DFT results

anisotropic Eliashberg theory in PBEsol run on CaCu2Si2 (I4/mmm, tetragonal) finished: critical temperature within the anisotropic Migdal–Eliashberg formalism = 0.0 K
HSE06 run on Sc2O2Se (P-3m1, trigonal) finished: theoretical band gap = 2.10 eV
r²SCAN+rVV10 run on Se3Br2 (C2, monoclinic) finished: theoretical band gap = 1.14 eV
r²SCAN run on Cs2PaTaO6 (Fm-3m, cubic) finished: theoretical band gap = 3.11 eV
r²SCAN run on Ni2AlSi (P4/mmm, tetragonal) finished: lowest principal value of ρ_e-ph at room temperature from the r2SCAN functional = 7.01 μΩ-cm, r2SCAN electrical resistivity anisotropy ratio (max/min) = 1.23, r2SCAN electron-phonon resistivity at 77 K in the Ziman approximation = 1.00 μΩ-cm, r2SCAN phonon-limited TCR at room temperature = 0.38 % per K, Drude mean free time of electrons at room temperature from the r2SCAN functional = 16.5 fs, Drude plasma frequency calculated with r2SCAN = 6.29 eV
HSE06 run on KCuS (Cmcm) finished: theoretical minimum direct band gap = 3.41 eV
r²SCAN run on Zn7Al (R-3m) finished: mass density = 6.88 g/cm³, cohesive energy = 1.69 eV per atom, D(E_F) = 0.268 per eV per atom
r²SCAN run on ordered Na0.5Li0.5Pt (Imm2, orthorhombic) finished: mass density = 11.51 g/cm³, E_hull (compound itself excluded from the hull) = 80 meV per atom, D(E_F) = 0.33 per eV per atom
r²SCAN run on PdCu2Al6 (P-62m, hexagonal) finished: volume = 14.6 Å³ per atom
HSE06 run on Nb3TeCl7 (P3m1, trigonal) finished: theoretical band gap = 1.58 eV
r²SCAN+rVV10 run on CsH (Cmcm) finished: mass density = 3.95 g/cm³, E_hull (compound itself excluded from the hull) = 16 meV per atom, cohesive energy = 1.84 eV per atom; vs expt.: CsH (Fm-3m): cohesive energy 82 kcal/mol, or 1.78 eV per atom; CsH (rock salt, Fm-3m): density 3.42 g/cm³ (direct determination)
phonons alone in r²SCAN, at 300 K run on Nb2Be3B (P-6m2) finished: electron MFP at room temperature from r²SCAN = 8.7 nm